Computed values

Q: What does r²SCAN+rVV10//rev-vdW-DF2 give for N(CH₃)₂ on C/Mo(321) at an C precoverage of 7.2 atoms/nm² (periodic surface cell of 1.67 square nanometres) (remark: the same calculation in rev-vdW-DF2 missed its lab check on clean surfaces; the surface itself rearranges)?
A: The ΔE_form with CH₄, NH₃ and H₂ gases as the energy reference is -0.28 eV.

Q: What does rev-vdW-DF2 give for CH2CC adsorbed on Al/Cu-terminated θ-CuAl2(101) (remark: this method missed its lab check)?
A: The ΔE_f [CH₄(g)/H₂(g) reference] is 4.25 eV.